DFT results

Mg2BO3F [Pnma, no. 62], F antisite on the O site (F_O), Wyck. 4c, x/a = 0.03, y/b = 0.25, z/c = 0.86 | r2SCAN with HSE06 band edges | free-to-bound emission linewidth at 300 K (hole capture in charge state -1) 1.14 eV
AlGa2N3 [Imm2, no. 44], Ni substituting for Ga (Ni_Ga), growth conditions most conducive to defect formation | r2SCAN with HSE06 band edges | ΔE_f(q = +3) with the Fermi energy at the VBM 2.88 eV | ΔE_f(q = +2) with the Fermi energy at the VBM 2.63 eV | ΔE_f(q = +1) with the Fermi energy at the VBM 2.69 eV | ΔE_f(q = 0) with the Fermi energy at the VBM 3.26 eV | ΔE_f(q = -1) with the Fermi energy at the VBM 5.57 eV | ΔE_f(q = -2) with the Fermi energy at the VBM 9.80 eV